barium yttrium antimonide (Ba2YSb2) (space group Ibam) by r2SCAN+rVV10 → atomic volume 40.8 Å^3/atom